Computed values

## P4Sr in P2_1/c
r2SCAN+rVV10 results
E_f: -0.6 eV/atom

## Ac3O10Re2 in C2/m
HSE06 results
largest sphere-integrated Re moment magnitude: 0.17 Bohr magnetons

## ScRhInAl4 in P4/mmm
r2SCAN results
EFG tensor eigenvalue V_zz for Sc: -0.88 ×10²¹ V/m²
η of the EFG at Sc: 0.00
absolute value of eQV_zz/h at the scandium nucleus: 4.68 MHz
Sc NQR frequency ν_NQR (highest line): 1.00 MHz
EFG tensor eigenvalue V_zz for Rh: 0.93 ×10²¹ V/m²
η of the EFG at Rh: 0.00

## LaPrS4Tl2 in P2/m
r2SCAN+rVV10 shifted to the HSE06 gap results
RI at 589 nm (along a): 2.74
refractive index along the b axis at 589 nm: 2.74
RI (λ = 589 nm, ⊥ ab plane): 2.75

## ordered CaIn0.5Al0.5 in Amm2
r2SCAN results
absorptive part of the interband relative permittivity at 3 eV: 7.0
absorptive part of the interband relative permittivity at 5 eV: 5.4

## AlCaPt2Sc in I-4m2
r2SCAN results
EFG tensor eigenvalue V_zz for Ca: 2.87 ×10²¹ V/m²
η of the EFG at Ca: 0.00
absolute value of eQV_zz/h at the calcium nucleus: 2.83 MHz
Ca NQR frequency ν_NQR (highest line): 0.606 MHz
EFG tensor eigenvalue V_zz for Sc: 2.63 ×10²¹ V/m²
η of the EFG at Sc: 0.00

## Ge2Li2O5 in Ccc2
r2SCAN shifted to the HSE06 gap results
refractive index n (λ → ∞): 1.63
optical dielectric constant: 2.66
index of refraction at 589 nm: 1.65
long-wavelength birefringence: 0.008
birefringence (λ = 589 nm): 0.009
V-number: 50

## Ca6CuN in C2/m
r2SCAN+rVV10 results
resistivity–mean free path product along the worst axis: 28.1 ×10⁻¹⁶ Ω m²

## Zr2CoZn3 in R-3m
r2SCAN results
absorptive part of the interband relative permittivity at 0.5 eV: 51
absorptive part of the interband relative permittivity at 0.75 eV: 45
absorptive part of the interband relative permittivity at 1 eV: 42
absorptive part of the interband relative permittivity at 1.25 eV: 36
absorptive part of the interband relative permittivity at 1.5 eV: 30
absorptive part of the interband relative permittivity at 2 eV: 17

## InVSe3 in P21/m
r2SCAN results
elastic stiffness C46: 7.0 GPa

## BaCa5Te6 in C2/m
r2SCAN+SOC results
VB split-off energy: 0.86 eV
VB spin splitting: 0.00 meV
valence-band spin-splitting coefficient α: 0.00 eV Å
conduction-band spin splitting: 0.00 meV
conduction-band spin-splitting coefficient α: 0.00 eV Å

## CaP2Pd4Sn in P4/mmm
HSE06 results
theoretical band gap E_g: 0.0 eV